Computed values

* a-InGaZnO4 model prepared by cooling at 270 K/ps, In atom (bonded to 6 O; 3.03 Å from the defect) at an O vacancy holding two H (charge 0; as two H on metals; the missing O was bonded to 1 In, 1 Ga and 2 Zn; nearest metals Ga at 1.8 Å, Zn at 2.0 Å, In at 2.2 Å, Zn at 2.3 Å and In at 3.6 Å): HSE06 on r2SCAN geometries (remark: such values missed their lab check, which had only other elements; a learned potential made the glass) ¹¹⁵In quadrupolar coupling constant C_Q 175 MHz